Relaxed structures from a DFT study of O on C's site near the interface of SiO2 on the polar faces of 4H-SiC

They can include metastable forms and reference structures, such as a clean host or a free molecule. Learned potentials proposed many of the starting structures, and made any amorphous part.

A periodic cell (C90H8O64Si120), relaxed in r2SCAN:
282
Lattice="11.0972 0 0 -0.4268 11.089 0 -0.8096 0.6209 25.9901" pbc="T T T"
C 4.071 4.516 0.513
C 4.96 1.622 0.648
C 7.98 1.021 0.747
C 0.937 5.227 0.703
C 6.032 6.892 0.716
C 8.315 9.003 0.708
C 10.876 0.079 0.775
C 1.897 2.343 0.773
C 10.016 3.017 0.785
C 7.043 3.894 0.777
C 9.186 6.073 0.799
C 0.362 8.256 0.842
C 5.339 9.837 0.81
C 2.358 10.579 0.826
Si 2.726 5.685 1.039
Si 6.619 2.17 1.348
Si 3.643 2.836 1.253
Si 5.715 5.118 1.294
Si 7.81 7.317 1.347
Si 7.072 10.305 1.289
Si 1.472 0.637 1.411
Si 0.598 3.527 1.381
Si 8.752 4.311 1.383
Si -0.191 6.569 1.428
Si 10.065 9.455 1.385
Si 4.074 11.058 1.389
Si 9.649 1.335 1.504
Si 4.761 8.195 1.454
Si 2.114 8.845 1.484
C 2.771 5.869 3.044
C 6.613 2.146 3.238
C 3.634 2.881 3.174
C 5.735 5.105 3.197
C 7.883 7.309 3.235
C 7.06 10.303 3.21
C 1.481 0.661 3.288
C 9.622 1.378 3.339
C 0.633 3.601 3.258
C 8.751 4.35 3.259
C -0.202 6.562 3.285
C 4.91 8.091 3.307
C 1.931 8.824 3.336
C 10.029 9.504 3.268
C 4.06 11.034 3.271
Si 5.324 3.38 3.848
Si 2.358 4.129 3.795
Si 4.463 6.345 3.821
Si 6.196 0.425 3.878
Si 3.199 1.17 3.881
Si 0.227 1.89 3.934
Si 8.316 2.626 3.892
Si 10.46 4.838 3.89
Si 7.448 5.586 3.855
Si 1.515 7.073 3.852
Si 9.597 7.79 3.888
Si 6.621 8.569 3.869
Si 3.633 9.316 3.942
Si 0.631 10.025 3.92
Si 8.751 10.739 3.907
C 5.326 3.375 5.75
C 2.357 4.13 5.721
C 7.453 5.59 5.75
C 4.462 6.338 5.733
C 6.188 0.413 5.772
C 3.196 1.168 5.781
C 0.214 1.896 5.807
C 8.311 2.627 5.775
C 10.454 4.844 5.771
C 1.509 7.064 5.754
C 9.599 7.799 5.775
C 6.615 8.562 5.765
C 3.627 9.31 5.815
C 0.629 10.03 5.808
C 8.742 10.749 5.79
Si 1.492 0.667 6.425
Si 9.592 1.391 6.396
Si 6.601 2.135 6.389
Si 3.624 2.893 6.391
Si 0.653 3.629 6.384
Si 8.739 4.356 6.378
Si 5.74 5.106 6.367
Si 2.775 5.84 6.391
Si -0.202 6.572 6.378
Si 7.882 7.32 6.378
Si 4.903 8.061 6.391
Si 1.918 8.794 6.41
Si 10.021 9.525 6.416
Si 7.034 10.275 6.415
Si 4.054 11.03 6.421
C 1.488 0.669 8.311
C 9.586 1.389 8.269
C 6.591 2.126 8.272
C 3.622 2.886 8.294
C 0.656 3.627 8.265
C 8.741 4.354 8.257
C 5.736 5.109 8.253
C 2.769 5.838 8.29
C -0.203 6.578 8.256
C 7.874 7.326 8.254
C 4.898 8.058 8.285
C 1.914 8.792 8.298
C 10.018 9.53 8.299
C 7.025 10.278 8.304
C 4.046 11.023 8.311
Si 9.173 6.109 8.841
Si 7.883 0.917 8.931
Si 1.919 2.401 8.937
Si 10.049 3.104 8.861
Si 7.002 3.856 8.851
Si 4.043 4.607 8.93
Si 1.062 5.344 8.922
Si 6.174 6.826 8.905
Si 3.197 7.561 8.932
Si 0.205 8.296 8.917
Si 8.305 9.041 8.92
Si 5.318 9.781 8.938
Si 2.339 10.52 8.932
Si -0.657 11.263 8.923
Si 4.892 1.654 8.955
C 10.056 3.092 10.723
C 6.989 3.845 10.704
C 9.167 6.114 10.69
C 7.882 0.92 10.841
C 1.912 2.407 10.843
C 4.043 4.607 10.839
C 1.056 5.34 10.833
C 6.171 6.824 10.802
C 3.196 7.563 10.837
C 0.196 8.291 10.807
C 8.299 9.04 10.813
C 5.313 9.779 10.841
C 2.33 10.52 10.819
C -0.665 11.271 10.814
C 4.884 1.649 10.884
Si 8.737 4.35 11.121
Si 1.475 0.672 11.424
Si 5.775 5.089 11.41
Si -0.254 6.556 11.414
Si 7.886 7.294 11.405
Si 1.898 8.795 11.434
Si 10.016 9.539 11.413
Si 9.59 1.423 11.468
Si 6.609 2.161 11.47
Si 3.604 2.899 11.516
Si 0.607 3.619 11.47
Si 2.768 5.84 11.473
Si 4.904 8.055 11.479
Si 7.024 10.275 11.455
Si 4.024 10.994 11.493
C 8.738 4.333 12.846
C 1.476 0.674 13.281
C 5.815 5.075 13.292
C -0.286 6.528 13.316
C 7.9 7.265 13.3
C 1.875 8.792 13.307
C 10.015 9.554 13.283
C 7.02 10.274 13.341
C 9.583 1.448 13.447
C 6.619 2.17 13.406
C 0.563 3.621 13.423
C 2.781 5.853 13.381
C 4.915 8.048 13.422
C 4.017 10.974 13.414
C 3.582 2.916 13.477
Si 7.636 5.433 13.82
Si 8.355 2.874 13.905
Si 10.195 4.788 13.872
Si 4.551 6.292 13.946
Si 1.418 7.069 13.914
Si 9.595 7.81 13.864
Si 0.616 10.042 13.902
Si 8.727 10.774 13.945
Si 6.167 0.417 13.978
Si 3.163 1.143 13.975
Si 0.224 1.871 14.008
Si 5.345 3.406 13.983
Si 6.656 8.521 13.972
Si 3.551 9.21 14.046
Si 2.243 4.188 14.06
C 8.72 4.404 15.171
H 1.249 7.146 15.359
O 9.53 7.943 15.495
O 0.667 10.213 15.549
O 6.047 0.397 15.594
O 2.957 1.026 15.607
O 5.498 3.615 15.617
O 4.78 6.156 15.579
O 6.971 8.557 15.605
O 8.725 10.515 15.578
O 0.425 1.661 15.67
O 1.978 4.462 15.678
O 3.306 8.928 15.662
Si 8.468 9.002 16.134
Si 1.53 0.548 16.232
H 8.7 4.447 16.256
Si 5.167 4.902 16.544
H 10.386 1.727 17.11
Si 2.374 5.112 17.118
O 2.404 6.728 17.108
Si 3.026 8.23 17.115
Si 6.201 0.724 17.153
O 7.432 1.759 17.306
O 3.858 4.557 17.43
O 4.867 1.446 17.737
O 6.253 5.258 17.681
O 8.705 8.939 17.701
O 4.472 8.173 17.814
O 1.223 11.512 17.831
O 6.036 10.388 17.895
O 9.992 1.507 17.965
O 2.021 9.087 18.05
O 1.478 4.557 18.347
Si 8.58 2.139 18.378
O 8.7 3.761 18.507
O 8.914 6.461 18.713
Si 5.523 9.046 18.655
Si 8.314 7.956 18.914
Si 1.432 10.313 18.928
O 6.704 8.005 19.01
Si 4.523 2.187 19.139
O 2.953 2.547 19.251
Si 5.852 5.012 19.275
O 5.444 3.459 19.433
Si 8.674 5.05 19.491
O -0.015 10.022 19.574
Si 1.856 3.65 19.654
O 8.112 1.455 19.77
H 4.807 5.911 19.753
O 4.826 9.525 20.023
O 0.49 2.958 20.192
O 7.202 5.192 20.153
O 8.911 8.62 20.239
O 2.454 10.618 20.175
O 4.924 1.125 20.28
O 9.776 4.835 20.647
Si 10.002 9.695 20.728
Si 4.007 10.738 20.687
O 2.446 4.549 20.898
Si 8.624 1.158 21.267
Si -0.546 3.566 21.297
O 9.224 10.994 21.283
O 0.957 6.555 21.594
O 9.473 2.46 21.739
O -0.328 8.944 21.924
O 7.312 0.892 22.192
Si 1.631 5.181 22.155
O 4.445 10.683 22.251
O 0.396 4.15 22.505
Si 0.093 7.54 22.549
O 9.911 6.716 23.131
Si 5.604 11.493 23.074
O 2.505 5.526 23.487
O 1.126 7.925 23.7
O 5.283 1.579 23.865
O 8.816 4.419 24.106
O 3.966 8.148 24.09
O 3.975 3.626 24.167
O 9.805 1.995 24.328
O 6.671 8.189 24.332
O 8.713 10.35 24.339
O 6.155 10.588 24.281
O 2.699 1.396 24.363
Si 9.573 5.845 24.446
O 5.038 5.935 24.366
O 0.03 11.159 24.379
Si 2.419 8.321 24.517
Si 3.634 5.111 24.605
O 2.361 9.915 24.584
Si 4.082 2.149 24.755
Si 5.273 7.489 24.82
Si 7.321 9.633 24.844
Si 9.658 11.584 24.901
Si 8.82 3.079 25.049
Si 1.518 11.207 24.988
O 7.48 2.09 25.335
O -0.104 5.647 25.252
O 8.569 6.759 25.341
H 1.011 2.957 25.666
H 6.268 4.496 25.673
H -0.44 8.852 25.734
H 4.469 10.422 25.711
O 2.2 7.483 25.893

A periodic cell (C90H8O64Si120), relaxed in r2SCAN:
282
Lattice="11.0972 0 0 -0.4268 11.089 0 -0.8096 0.6209 25.9901" pbc="T T T"
C 4.082 4.616 0.537
C 4.954 1.643 0.627
C 10.839 0.15 0.747
C 7.944 1.056 0.747
C 1.015 5.369 0.745
C 6.191 6.86 0.745
C 0.149 8.318 0.722
C 8.262 9.053 0.705
C 2.314 10.707 0.656
C 1.879 2.443 0.761
C 10.014 3.083 0.791
C 7.049 3.911 0.783
C 9.208 6.098 0.812
C 5.243 9.756 0.818
Si 1.924 8.889 0.968
O 3.474 7.275 1.116
Si 3.637 2.887 1.243
Si 5.761 5.129 1.317
Si 2.819 5.742 1.317
Si 7.004 10.321 1.288
Si 4.018 11.063 1.336
Si 1.449 0.719 1.357
Si 6.599 2.196 1.355
Si 0.609 3.623 1.392
Si 8.749 4.349 1.394
Si -0.204 6.634 1.433
Si 7.882 7.339 1.364
Si 9.981 9.531 1.358
Si 9.626 1.387 1.491
Si 4.958 8.017 1.463
C 1.949 8.798 3.072
C 1.476 0.679 3.237
C 6.6 2.16 3.24
C 3.629 2.892 3.173
C 5.742 5.112 3.215
C 2.76 5.791 3.205
C 7.895 7.331 3.247
C 10.013 9.532 3.239
C 7.039 10.317 3.201
C 4.04 11.041 3.221
C 9.604 1.398 3.325
C 0.622 3.615 3.269
C 8.747 4.372 3.266
C -0.205 6.589 3.281
C 4.921 8.066 3.294
Si 1.521 7.093 3.813
Si 3.607 9.306 3.829
Si 0.658 10.013 3.809
Si 6.173 0.434 3.859
Si 3.192 1.174 3.85
Si 0.213 1.896 3.914
Si 8.306 2.644 3.891
Si 5.317 3.386 3.857
Si 2.34 4.096 3.866
Si 10.458 4.858 3.894
Si 7.453 5.604 3.867
Si 4.466 6.327 3.871
Si 9.601 7.817 3.885
Si 6.622 8.58 3.876
Si 8.74 10.76 3.892
C 1.51 7.084 5.727
C 3.613 9.304 5.741
C 0.642 10.024 5.734
C 6.178 0.419 5.753
C 3.194 1.172 5.755
C 0.209 1.897 5.79
C 8.306 2.637 5.772
C 5.32 3.382 5.755
C 2.349 4.113 5.761
C 10.455 4.856 5.772
C 7.453 5.601 5.757
C 4.467 6.338 5.757
C 9.598 7.812 5.768
C 6.61 8.571 5.762
C 8.736 10.759 5.774
Si 1.491 0.662 6.389
Si 9.588 1.398 6.387
Si 6.595 2.139 6.383
Si 3.622 2.886 6.4
Si 0.644 3.626 6.392
Si 8.739 4.365 6.38
Si 5.743 5.109 6.379
Si 2.768 5.845 6.386
Si -0.199 6.586 6.367
Si 7.882 7.331 6.376
Si 4.893 8.072 6.375
Si 1.919 8.801 6.379
Si 10.03 9.536 6.385
Si 7.029 10.285 6.403
Si 4.043 11.023 6.385
C -0.201 6.585 8.247
C 7.875 7.335 8.248
C 1.487 0.669 8.285
C 9.585 1.394 8.261
C 6.591 2.129 8.267
C 3.623 2.884 8.295
C 0.649 3.628 8.268
C 8.74 4.36 8.257
C 5.737 5.113 8.258
C 2.765 5.844 8.285
C 4.894 8.068 8.27
C 1.916 8.8 8.275
C 10.024 9.54 8.275
C 7.025 10.286 8.293
C 4.043 11.021 8.286
Si 7.002 3.859 8.85
Si 9.174 6.116 8.835
Si 7.884 0.921 8.924
Si 4.892 1.651 8.946
Si 1.916 2.4 8.928
Si 10.046 3.108 8.861
Si 4.04 4.61 8.926
Si 1.06 5.348 8.918
Si 6.173 6.835 8.897
Si 3.195 7.569 8.921
Si 0.208 8.305 8.902
Si 8.309 9.051 8.907
Si 5.317 9.787 8.927
Si 2.339 10.524 8.915
Si -0.655 11.268 8.909
C 10.056 3.096 10.722
C 6.991 3.849 10.701
C 9.169 6.12 10.685
C 7.885 0.925 10.835
C 1.912 2.409 10.836
C 4.043 4.612 10.834
C 1.057 5.344 10.828
C 6.172 6.832 10.795
C 3.198 7.57 10.828
C 0.199 8.298 10.795
C 8.304 9.048 10.803
C 5.316 9.786 10.832
C 2.332 10.526 10.806
C -0.662 11.276 10.804
C 4.887 1.651 10.875
Si 8.738 4.356 11.117
Si 1.477 0.676 11.418
Si 5.777 5.094 11.403
Si -0.251 6.564 11.409
Si 7.889 7.302 11.399
Si 1.901 8.802 11.426
Si 10.02 9.545 11.406
Si 7.026 10.281 11.45
Si 9.593 1.427 11.464
Si 6.612 2.164 11.464
Si 3.606 2.902 11.508
Si 0.609 3.623 11.466
Si 2.769 5.846 11.466
Si 4.906 8.062 11.473
Si 4.026 10.998 11.485
C 8.742 4.34 12.842
C 1.48 0.678 13.276
C 5.818 5.081 13.285
C -0.282 6.536 13.312
C 7.904 7.273 13.297
C 1.88 8.798 13.301
C 10.02 9.561 13.277
C 7.023 10.28 13.339
C 9.588 1.454 13.443
C 6.623 2.175 13.399
C 0.568 3.627 13.421
C 2.785 5.859 13.374
C 4.921 8.054 13.418
C 4.02 10.979 13.405
C 3.585 2.921 13.472
Si 7.639 5.44 13.816
Si 8.359 2.88 13.899
Si 10.199 4.795 13.868
Si 4.555 6.298 13.939
Si 1.423 7.075 13.91
Si 9.599 7.817 13.862
Si 0.621 10.047 13.898
Si 8.732 10.779 13.943
Si 6.167 0.425 13.974
Si 3.167 1.147 13.971
Si 0.229 1.875 14.006
Si 5.349 3.411 13.976
Si 6.663 8.527 13.975
Si 3.557 9.216 14.042
Si 2.248 4.195 14.057
C 8.723 4.409 15.167
H 1.261 7.152 15.356
O 9.539 7.952 15.494
O 0.675 10.215 15.546
O 6.031 0.419 15.589
O 2.964 1.029 15.604
O 5.505 3.618 15.61
O 4.785 6.158 15.57
O 6.987 8.566 15.609
O 8.734 10.524 15.576
O 0.435 1.662 15.668
O 1.988 4.475 15.675
O 3.32 8.937 15.658
Si 8.484 9.012 16.143
Si 1.538 0.548 16.234
H 8.703 4.451 16.252
Si 5.176 4.906 16.537
H 10.389 1.739 17.1
Si 2.389 5.123 17.116
O 2.429 6.739 17.109
Si 3.07 8.235 17.116
Si 6.205 0.734 17.15
O 7.43 1.776 17.292
O 3.87 4.558 17.425
O 6.263 5.268 17.671
O 8.743 8.961 17.711
O 4.873 1.432 17.772
O 4.536 8.16 17.779
O 1.236 11.508 17.834
O 6.075 10.392 17.866
O 9.993 1.512 17.953
O 2.086 9.1 18.07
O 1.493 4.572 18.347
Si 8.58 2.141 18.368
O 8.7 3.762 18.502
Si 5.566 9.052 18.631
O 8.928 6.469 18.675
Si 8.374 7.974 18.931
Si 1.47 10.32 18.943
O 6.763 8.05 19.044
Si 4.541 2.195 19.168
O 2.979 2.587 19.293
Si 5.867 5.021 19.265
O 5.478 3.464 19.429
Si 8.683 5.067 19.465
O 0.037 10.02 19.615
Si 1.864 3.683 19.668
H 4.814 5.913 19.741
O 8.111 1.438 19.752
O 4.825 9.536 19.967
O 7.217 5.219 20.137
O 0.502 2.973 20.19
O 2.484 10.645 20.188
O 4.939 1.145 20.324
O 9.034 8.567 20.266
O 9.79 4.863 20.616
Si 4.042 10.736 20.686
Si 10.068 9.692 20.784
O 2.402 4.615 20.911
Si 8.628 1.155 21.251
Si -0.555 3.585 21.273
O 9.217 10.978 21.276
O 9.474 2.467 21.698
O 1.043 6.673 21.766
O -0.238 9.034 22.031
O 7.321 0.925 22.195
Si 1.598 5.208 22.198
O 4.546 10.609 22.225
O 0.343 4.194 22.494
Si 0.19 7.657 22.731
Si 5.59 11.544 23.057
O 9.963 6.825 23.202
O 2.431 5.39 23.57
O 5.131 1.604 23.731
O 1.142 7.999 23.989
O 2.311 10.401 24.047
O 8.809 4.527 24.129
O 2.573 1.873 24.33
O 9.678 2.088 24.3
O 4.324 3.832 24.297
O 4.886 6.222 24.257
O 6.527 8.367 24.299
O 8.674 10.422 24.331
O -0.045 11.406 24.277
O 6.137 10.786 24.368
Si 9.586 5.936 24.488
Si 3.641 5.232 24.63
O 3.732 8.419 24.639
Si 4.099 2.315 24.723
Si 2.177 8.95 24.795
Si 7.266 9.743 24.85
Si 1.473 11.562 24.786
Si 10.011 0.604 24.87
Si 5.165 7.676 24.895
Si 8.75 3.18 25.058
O 7.389 2.202 25.342
O -0.09 5.74 25.311
O 8.527 6.83 25.348
H -0.823 8.831 25.633
H 0.993 3.091 25.656
H 6.249 4.529 25.678
H 4.431 10.366 25.717

A periodic cell (C90H8O64Si120), relaxed in r2SCAN:
282
Lattice="11.0972 0 0 -0.4268 11.089 0 -0.8096 0.6209 25.9901" pbc="T T T"
C 4.05 4.585 0.511
C 4.927 1.63 0.637
C 7.951 1.05 0.733
C 6.047 6.891 0.673
C 8.274 9.027 0.688
C 10.84 0.11 0.761
C 1.88 2.364 0.76
C 10 3.049 0.79
C 7.018 3.905 0.765
C 0.925 5.261 0.751
C 9.166 6.093 0.772
C 0.26 8.274 0.82
C 5.291 9.818 0.792
C 2.322 10.542 0.79
Si 2.713 5.856 0.925
Si 3.617 2.886 1.244
O 3.245 7.838 1.163
Si 6.587 2.186 1.342
Si 5.699 5.128 1.281
Si 7.81 7.328 1.32
Si 7.036 10.331 1.266
Si 1.449 0.655 1.384
Si 0.591 3.557 1.399
Si 8.73 4.331 1.366
Si -0.235 6.576 1.438
Si 4.9 8.144 1.443
Si 9.999 9.492 1.372
Si 4.033 11.057 1.372
Si 9.621 1.367 1.495
Si 1.914 8.872 1.464
C 2.744 5.869 3.078
C 6.589 2.161 3.231
C 3.612 2.899 3.166
C 8.73 4.371 3.246
C 5.718 5.121 3.186
C 7.864 7.325 3.215
C 7.033 10.321 3.191
C 1.46 0.672 3.267
C 9.598 1.396 3.331
C 0.613 3.607 3.27
C -0.227 6.578 3.288
C 4.904 8.096 3.284
C 1.89 8.833 3.305
C 9.997 9.524 3.257
C 4.033 11.046 3.252
Si 5.302 3.396 3.839
Si 2.34 4.154 3.799
Si 7.428 5.602 3.845
Si 4.43 6.345 3.818
Si 6.171 0.441 3.865
Si 3.177 1.188 3.866
Si 0.206 1.903 3.929
Si 8.295 2.645 3.882
Si 10.44 4.849 3.888
Si 1.499 7.068 3.853
Si 9.575 7.806 3.882
Si 6.609 8.584 3.866
Si 3.61 9.327 3.908
Si 0.602 10.043 3.914
Si 8.723 10.76 3.898
C 5.31 3.389 5.742
C 2.341 4.137 5.727
C 7.438 5.605 5.742
C 4.449 6.351 5.731
C 6.169 0.426 5.759
C 3.179 1.18 5.768
C 0.198 1.905 5.802
C 8.294 2.642 5.766
C 10.438 4.857 5.768
C 1.49 7.079 5.754
C 9.581 7.814 5.769
C 6.599 8.576 5.756
C 3.607 9.316 5.788
C 0.611 10.042 5.798
C 8.722 10.764 5.781
Si 1.477 0.68 6.418
Si 9.576 1.405 6.39
Si 6.584 2.149 6.38
Si 3.608 2.905 6.386
Si 0.639 3.639 6.38
Si 8.724 4.371 6.374
Si 5.726 5.12 6.362
Si 2.76 5.851 6.386
Si -0.219 6.585 6.374
Si 7.866 7.333 6.373
Si 4.886 8.072 6.381
Si 1.902 8.804 6.402
Si 10.003 9.539 6.41
Si 7.017 10.289 6.407
Si 4.036 11.039 6.405
C 5.726 5.12 8.248
C 7.863 7.338 8.248
C 1.478 0.681 8.304
C 9.575 1.401 8.263
C 6.581 2.137 8.265
C 3.612 2.896 8.288
C 0.644 3.638 8.262
C 8.729 4.367 8.253
C 2.758 5.851 8.286
C -0.215 6.591 8.253
C 4.888 8.072 8.276
C 1.905 8.805 8.291
C 10.007 9.543 8.293
C 7.014 10.29 8.297
C 4.035 11.032 8.299
Si 6.992 3.868 8.846
Si 9.162 6.121 8.838
Si 7.873 0.928 8.925
Si 4.882 1.664 8.947
Si 1.909 2.413 8.932
Si 10.038 3.116 8.857
Si 4.033 4.618 8.924
Si 1.052 5.356 8.917
Si 6.164 6.838 8.899
Si 3.188 7.574 8.925
Si 0.196 8.309 8.913
Si 8.295 9.053 8.916
Si 5.309 9.793 8.932
Si 2.33 10.532 8.927
Si -0.667 11.275 8.918
C 10.05 3.103 10.719
C 6.985 3.856 10.698
C 9.162 6.126 10.688
C 7.878 0.931 10.837
C 1.908 2.418 10.838
C 4.039 4.618 10.832
C 1.051 5.352 10.828
C 6.167 6.837 10.797
C 3.193 7.577 10.831
C 0.193 8.303 10.804
C 8.296 9.051 10.81
C 5.31 9.791 10.836
C 2.327 10.532 10.814
C -0.669 11.282 10.811
C 4.881 1.659 10.876
Si 8.732 4.361 11.118
Si 1.472 0.684 11.42
Si 5.771 5.1 11.403
Si -0.257 6.569 11.412
Si 7.882 7.305 11.404
Si 1.897 8.807 11.433
Si 10.013 9.55 11.412
Si 9.586 1.433 11.466
Si 6.606 2.171 11.465
Si 3.602 2.91 11.508
Si 0.603 3.63 11.465
Si 2.765 5.853 11.464
Si 4.902 8.067 11.476
Si 7.021 10.286 11.453
Si 4.022 11.005 11.489
C 8.739 4.343 12.842
C 1.478 0.684 13.276
C 5.816 5.086 13.285
C -0.284 6.54 13.316
C 7.902 7.276 13.301
C 1.88 8.803 13.309
C 10.017 9.564 13.284
C 7.024 10.283 13.34
C 9.585 1.458 13.447
C 6.62 2.18 13.401
C 0.565 3.632 13.417
C 2.784 5.867 13.369
C 4.92 8.06 13.418
C 4.021 10.986 13.411
C 3.584 2.928 13.469
Si 7.637 5.444 13.817
Si 8.356 2.884 13.902
Si 10.196 4.799 13.868
Si 4.554 6.305 13.937
Si 1.422 7.079 13.912
Si 9.597 7.821 13.868
Si 0.62 10.052 13.9
Si 6.171 0.427 13.975
Si 3.166 1.154 13.969
Si 0.228 1.881 14.003
Si 5.348 3.418 13.977
Si 2.248 4.201 14.045
Si 6.662 8.531 13.979
Si 3.559 9.221 14.049
Si 8.73 10.782 13.951
C 8.72 4.413 15.168
H 1.264 7.153 15.359
O 9.537 7.951 15.501
O 0.676 10.222 15.547
O 6.068 0.398 15.591
O 2.965 1.038 15.601
O 5.508 3.63 15.61
O 4.787 6.171 15.569
O 6.983 8.566 15.614
O 8.731 10.521 15.585
O 0.437 1.672 15.664
O 1.993 4.489 15.659
O 3.342 8.942 15.669
Si 1.54 0.557 16.229
Si 8.48 9.009 16.152
H 8.701 4.454 16.254
Si 5.179 4.919 16.535
Si 6.227 0.727 17.149
H 10.403 1.756 17.074
Si 2.391 5.136 17.097
O 2.44 6.752 17.112
Si 3.085 8.247 17.129
O 7.451 1.766 17.306
O 3.87 4.573 17.418
O 4.888 1.444 17.723
O 6.265 5.289 17.668
O 8.735 8.949 17.722
O 1.665 0.429 17.827
O 4.536 8.181 17.83
O 10.021 1.524 17.933
O 6.073 10.399 17.901
O 2.092 9.113 18.07
O 1.474 4.559 18.297
Si 8.61 2.135 18.372
O 8.709 3.757 18.514
O 8.925 6.462 18.704
Si 5.571 9.068 18.685
Si 1.476 10.335 18.934
Si 8.383 7.972 18.957
Si 4.54 2.202 19.113
O 6.773 8.067 19.096
O 2.964 2.542 19.198
Si 5.864 5.035 19.261
O 5.448 3.484 19.401
Si 8.683 5.054 19.486
Si 1.863 3.643 19.591
O 0.043 10.031 19.598
H 4.824 5.939 19.741
O 8.172 1.418 19.758
O 4.851 9.562 20.037
O 0.5 2.961 20.141
O 7.211 5.202 20.145
O 2.488 10.666 20.182
O 4.958 1.165 20.271
O 9.072 8.555 20.284
O 9.781 4.837 20.645
Si 4.038 10.784 20.692
O 2.469 4.552 20.814
Si -0.983 9.676 20.794
Si 8.678 1.132 21.261
Si -0.52 3.565 21.262
O 9.261 10.952 21.309
O 1.048 6.609 21.554
O 9.528 2.439 21.717
O -0.128 9.027 22.006
Si 1.665 5.193 22.068
O 7.357 0.901 22.186
O 4.463 10.751 22.261
O 0.437 4.169 22.446
Si 0.422 7.648 22.648
Si 5.624 11.575 23.069
O -0.905 6.85 23.261
O 2.548 5.548 23.377
O 5.329 1.716 23.81
O 3.883 8.211 24.05
O 8.823 4.514 24.099
O 3.809 3.617 24.198
Si 2.221 8.146 24.151
O 2.831 1.199 24.324
O 9.745 2.067 24.312
O 4.984 5.965 24.337
O 6.605 8.251 24.292
O 8.679 10.4 24.33
O 6.128 10.676 24.307
O -0.017 11.321 24.345
Si 9.637 5.915 24.455
O 1.969 9.699 24.49
Si 3.577 5.143 24.595
Si 4.083 2.142 24.736
Si 5.196 7.536 24.754
Si 7.282 9.677 24.823
Si 1.466 11.133 24.935
Si 9.604 11.658 24.884
Si 8.792 3.163 25.044
O 7.454 2.154 25.333
O -0.144 5.536 25.338
O 8.614 6.851 25.322
O 1.885 7.13 25.351
H 0.983 2.994 25.654
H 6.235 4.511 25.66
H -0.55 8.874 25.713
H 4.424 10.385 25.69
